DFT results

L12 Pt3Sn (Pm-3m), Cu substituting for Sn, 25% Cu by r2SCAN+SOC -> density of states within about 0.4 eV of the Fermi energy 0.621 states/eV per atom
HfZr6In (P-6m2), Ta substituting for Zr (site 1 of 2), 5.56% Ta by DFT (PBEsol) -> density of states within about 0.4 eV of the Fermi energy 1.004 states/eV per atom
Sr2IrGaO6 (C2/m), neutral O interstitial, 30-atom cell by vdW-DF2 -> density of states within about 0.4 eV of the Fermi energy 0.490 states/eV per atom, spin polarisation in the vicinity of the Fermi level -15.94 %, total magnetic moment per cell 3.742 μ_B, maximum atom-resolved spin moment 0.699 μ_B
Fe3Al (Fm-3m), Ru substituting for Al, 1 in 8 by v2-sregTM -> density of states within about 0.4 eV of the Fermi energy 0.932 states/eV per atom, spin polarisation in the vicinity of the Fermi level -27.58 %, total magnetic moment per cell 50.42 μ_B, maximum atom-resolved spin moment 2.337 μ_B
TaWMo2N4 (C2) by optB88-vdW -> density of states within about 0.4 eV of the Fermi energy 0.526 states/eV per atom
CaMgAg5 (I-4m2) by r2SCAN+D3(BJ)-ATM+SOC -> density of states within about 0.4 eV of the Fermi energy 0.352 states/eV per atom
Ga8As3Sb5 (Pm) by r2SCAN meta-GGA -> density of states within about 0.4 eV of the Fermi energy 0.034 states/eV per atom
ScHfAg (Pnma) by HSE03 -> density of states within about 0.4 eV of the Fermi energy 0.928 states/eV per atom
Pd5Au2Cu (I4/mmm), neutral Pd-on-Au antisite, supercell size: 32 atoms by r2SCAN meta-GGA -> density of states within about 0.4 eV of the Fermi energy 1.057 states/eV per atom
ScCo2ZnGe2 (P-3m1), Ga substituting for Zn, 1 in 6 by r2SCAN meta-GGA -> density of states within about 0.4 eV of the Fermi energy 0.617 states/eV per atom
BaCu3S3 (R-3), neutral S vacancy defect, supercell size: 28 atoms by DFT (PBEsol) -> density of states within about 0.4 eV of the Fermi energy 0.444 states/eV per atom
NbW3Se6Te2 (P3m1) by DFT-LDA -> density of states within about 0.4 eV of the Fermi energy 0.270 states/eV per atom
Ta2RuRhGaAl (Amm2) by BEEF-vdW -> density of states within about 0.4 eV of the Fermi energy 0.485 states/eV per atom
Co7Al12 (P-1), Ga dopant on an Al site (site 4 of 6), substituted fraction x = 1/24 by DFT (PBEsol) -> density of states within about 0.4 eV of the Fermi energy 0.603 states/eV per atom
Ti2Pt2Cu2InAl (P-4m2), neutral Cu vacancy defect, supercell size: 32 atoms by r2SCAN meta-GGA -> density of states within about 0.4 eV of the Fermi energy 0.442 states/eV per atom
Ti2Cr2C3N (R-3m), neutral Ti-on-Cr antisite, 32-atom cell by r2SCAN+rVV10 -> density of states within about 0.4 eV of the Fermi energy 0.456 states/eV per atom